| compound | symmetry | case | method | remark | result |
|---|---|---|---|---|---|
| HCl adsorbed on the clean anatase TiO2(001) surface | - | coverage 0.78 × 10¹⁴ cm⁻², molecular state | rev-vdW-DF2//r2SCAN+rVV10 | not checked against measurements; the real surface's reconstruction is left out; at best metastable, as a reacted form is lower in r2SCAN+rVV10; a bond of the surface opens | adsorption energy (negative if bound) -0.36 eV |
| wurtzite GaN carrying Be on the cation sublattice at 4.17% site occupancy and O on the anion sublattice at 4.17% site occupancy | - | unstressed, disorder represented by a single Ga46Be2N46O2 quasirandom cell | PBEsol | not checked against measurements | lattice constant a 3.170 Å; lattice constant c 5.159 Å |
| subsurface Cl interstitial in Al3Sc(111) (Al/Sc termination) | - | Cl: 1.1 at./nm², strongest-binding site 2.15–4.3 Å deep | r2SCAN+rVV10 on rescaled rev-vdW-DF2 geometries | the same calculation in rev-vdW-DF2 missed its lab check on pure metals; a host atom moved far off its site | absorption energy (Cl taken from gaseous HCl minus ½ H2, negative if exothermic) 3.76 eV; energy relative to Cl on the surface 5.48 eV |
| amorphous InGaO_x (In/Ga = 1/5) | - | Ga atom (neighbours O at 1.85, 1.85, 1.88 and 1.90 Å; nearest metal Ga at 3.00 Å; 2.34 Å from the defect) at an O vacancy holding one H (charge 0; as H on metal; the missing O was bonded to 1 In and 3 Ga; nearest metals Ga at 1.9 Å, Ga at 2.1 Å, In at 2.3 Å, Ga at 2.3 Å and In at 3.5 Å) | LAK on r2SCAN geometries | a learned potential made the glass; it may ionize in a larger cell; this form is never the stable one in HSE06 | net s spin on the atom (in its PAW sphere) 0.003 electrons; net p spin on the atom (in its PAW sphere) 0.004 electrons; net d spin on the atom (in its PAW sphere) 0.003 electrons |
| monoclinic ZrO2 | P21/c | H on O's site, threefold O site, charge +1 | HSE06 | - | on-site force constant of H (softest direction) 1.9 eV/Å²; on-site force constant of H (intermediate direction) 4.5 eV/Å²; on-site force constant of H (stiffest direction) 6.9 eV/Å² |
| surface reaction CH3OH(ads) + Cl(ads) → CH3O(ads) + HCl(ads) on Ru(0001) | - | - | rev-vdW-DF2 | not checked against measurements | reaction energy (each species adsorbed separately) 1.31 eV |
| InGaZnO4 (R3m) containing 1.4×10²¹ cm⁻³ of W_Zn defects (11.1% of Zn sites) | - | crystalline, Ga and Zn in distinct layers, ordered neutral dopants, lattice constants fixed at pristine r2SCAN values, dopant site symmetry m, SOC neglected | HSE06 on r2SCAN geometries | not checked against measurements | band velocity relative to the undoped band's (corrected for the array's band folding, at the Fermi surface) 1.04; spectral weight kept by the unfolded band (at the Fermi surface) 96 %; share of the band on W (at the Fermi surface) 1.5 %; share of the band on the replaced atom before doping (at the Fermi surface) 1.2 % |
| gaseous AlMe2I⁺ | - | doublet, cation of: iododimethylaluminium | ωB97X-D3(BJ) | - | Al-C distance (center to ligand) 1.920 Å; Al-I distance 2.668 Å; C-Al-C angle 149 degrees; smallest C-Al-I angle 105 degrees; largest C-Al-I angle 106 degrees |
| wurtzite aluminium nitride | - | Mg at an interstitial site (Mg_i), +2 charge state, 1 × 10²⁰ defects per cm³, excluding scattering by free carriers, isotropic average | HSE06 (partly with r2SCAN force constants) + T-matrix and Boltzmann transport | the same calculation in r2SCAN missed its lab check on dopants that give free carriers; the defect's scattering is probably a little low | lattice thermal conductivity at 300 K (with only the defect's force-constant change, as if it had no mass) 195 W/(m K) |
| bare Ir(111) | - | ordered monolayer of the phosphonic acid C12H27O3P (R-PO(OH)2 → RPO3H* + ½ H2, R = dodecyl) | r2SCAN+rVV10 on rev-vdW-DF2 geometries | not checked against measurements; a thicker slab probably binds a little more strongly; a small difference, which magnifies errors | reaction energy per added molecule (on going from 3.93 to 4.49 per nm², negative if favourable) -2.2 eV; reaction energy per added molecule (on going from 4.49 to 5.24 per nm², negative if favourable) -1.8 eV |
| amorphous InZnO_x (In/Zn = 1/2) | - | Zn atom (bonded to 4 O at 1.89 to 2.17 Å), quenched sample no. 2, free of defects | r2SCAN with semicore states | such values missed their lab check; a learned potential made the glass | quadrupole coupling C_Q of ⁶⁷Zn 26.9 MHz |
| monoclinic hafnium(IV) oxide | - | Os at the Hf position (OsHf), μ_tot(q = -2) = 0 μB, μ_tot(q = -3) = 1 μB | r2SCAN + one-dimensional multiphonon theory with HSE06 coupling | a lower electronic state was found; one charge is never the lowest (negative U); one vibration describes it poorly; the carrier changes its orbital on the way; the host also self-traps holes; from an extrapolated curve; other routes probably dominate; such values missed their lab check badly, and real capture can be far faster | direct multiphonon capture cross-section at 300 K (hole capture at charge -3) 5.5e-24 cm² |
| atomic Si adsorbed on Ni/Si-terminated NiSi(111) precovered with 2.6 Si per nm² | - | 1.54 nm² of surface per periodic cell | RPBE//rev-vdW-DF2 | the same calculation in rev-vdW-DF2 missed its lab check on clean surfaces; the clean surface's cell may differ in width | change in adsorption energy from the clean surface (positive if weaker) 0.85 eV |
| Si3N4 layer on the (001) surface of silicon | - | Si atom (bonded to 4 Si at 2.36 to 2.51 Å; 4.2 Å from the defect's centre; 8.1 Å into the Si from the interface) at interstitial H (charge -1; 8.1 Å into the Si from the interface) in a stack | PBEsol ΔSCF on HSE06 geometries | atoms' shifts narrowly missed their lab check; one small model of the interface; the frozen core made Si's shifts 12% too large in test molecules | core-level Si 2p binding-energy shift (relative to the mean line inside the Si without the defect) -0.62 eV; initial-state part of the Si 2p shift (relative to the mean line inside the Si without the defect) -0.52 eV; final-state (screening) part of the Si 2p shift (relative to the mean line inside the Si without the defect) -0.10 eV |
| gas-phase dissociative ionization e⁻ + HfEt(NMe2)3 → Hf(NMe2)3 + C2H5⁺ + 2 e⁻ | - | - | ωB97M-V//ωB97X-D3(BJ) | not checked against measurements | thermochemical threshold energy at 0 K 11.29 eV |
| TiO2 in the rutile structure with Ti partially replaced by Ca and Ta (1 and 2, respectively, in 16 formula units) | - | stress-free P1 cell, most stable atomic arrangement found, axes from the ideal rutile unit cell (a ≤ b) | PBEsol | the same calculation in PBEsol on the r2SCAN+rVV10 structure missed its lab check; the rutile cell can't hold a distortion that may lower it | optical permittivity along a 6.68; optical permittivity along b 6.67; optical permittivity along c 7.78 |